DFT results

At the HSEsol level, Ni2Si (space group Pmmn) shows a calculated band-gap energy of 0.0 eV. In experiments on Ni2Si (Pnma), the band gap is 0 eV (metallic, no gap).
According to r2SCAN+D3(BJ)+SOC, Ga substituting for Cd (site 2 of 2) in Cd3ZnS4 (space group P-4m2) (1 in 12) has a ΔE_sub of 1.0 eV.
According to mBEEF, a neutral Mo-on-Ta antisite in TaNb2W4Mo (space group Pmmm) (32-atom cell) has a density of states within about 0.4 eV of the Fermi energy of 0.496 states/eV per atom.
According to HISS, a neutral Ag vacancy (site 1 of 7) in Ag14GaSn (space group Amm2) (32-atom cell) has a density of states within about 0.4 eV of the Fermi energy of 0.249 states/eV per atom.
According to GGA-PBEsol, a (100) slab of stannite Ag2CdGeSe4 (8.8 Å thick layer) has an EA of 5.0 eV.
At the GGA-PBEsol level, Cu replacing Pd (Cu_Pd) (site 4 of 7) in Pd7 Pt5 (space group Cm, No. 8) (1 out of 21) shows a ΔE_sub of -0.2 eV.
According to GGA-PBEsol, a (100) slab of In4 N5 Sc1 (space group I4/m, No. 87) (14.6 Å thick layer) has a specific surface energy of 1.2 J/m2.
According to HSE, Al2 B2 Ca1 O7 (space group R32, No. 155) has a calculated widest band gap in the vicinity of the Fermi level of 6.506 eV and a calculated energy of the lowest unoccupied state relative to the highest occupied state of 6.506 eV.
At the r²SCAN level, W substituting for Nb in Nb4O5 (space group P42/nmc) (1 in 16) shows a density of states within about 0.4 eV of the Fermi energy of 0.261 states/eV per atom.
According to r2SCAN0, Ag3 P1 Se4 (space group Pmn21, No. 31) has a calculated widest band gap in the vicinity of the Fermi level of 2.321 eV and a calculated energy of the lowest unoccupied state relative to the highest occupied state of 2.321 eV.
According to GAM, Cd1 Sb2 (space group I4122, No. 98) has a calculated energy of the lowest unoccupied state relative to the highest occupied state of 0.030 eV.
According to HSE, Mo4 Nb1 Ta2 Ti1 (space group R-3m, No. 166) has a calculated band-gap energy of 0.0 eV.
At the vdW-DF2 level, Hg1 S4 Zn3 (space group P63mc, No. 186) (remark: doubtful: it includes the strain energy of another functional's geometry) shows an E_f of -0.7 eV atom⁻¹.
At the SCAN+rVV10 level, a (11-20) slab of Al2 Ga2 N1 P3 (space group P3m1, No. 156) (3.7 Å thick layer) (remark: doubtful: it includes the strain energy of another functional's geometry) shows a specific surface energy of 0.6 J/m2.
At the GGA-PBEsol level, N substituting for Ni (site 1 of 2) in SrNi4O8 (space group R-3m) (6.25% N) (remark: doubtful: the cells may differ in a second way, such as a distortion that only some of them made, so their differences needn't come from the stated change) shows a density of states within about 0.4 eV of the Fermi energy of 0.501 states/eV per atom and a highest spin moment of any atom of 0.761 μ_B.
According to LDA+U, Ge2 Rh2 Tb1 (space group I4/mmm, No. 139) has a density of states within about 0.2 eV of the Fermi energy of 0.478 states/eV per atom, a spin polarisation near the Fermi level of 4.22 % and a highest spin moment of any atom of 5.962 μ_B. As measured, Ge2 Rh2 Tb1 (I4/mmm) has an ordered moment of 9.4 μB (for Tb).